With r²SCAN, we obtain for hexagonal Hf-Zr-V-Al compound HfZr2VAl3 (space group #187) a ΔH_f of -0.32 eV per atom.
With r²SCAN+rVV10, we obtain for Li4I2BrCl (space group I-4) a ΔH_f of -1.63 eV per atom.
Calculations on RbVCl3 (space group P63/mmc) with r²SCAN+rVV10 yield a ΔH_f of -2.05 eV per atom.
Calculations on orthorhombic cesium potassium iron oxide CsKFe2O4 (space group #20) with r²SCAN yield a crystal density of 4.13 g/cm^3, a decomposition energy (negative if stable) of 9 meV/atom and an E_coh of 4.55 eV per atom.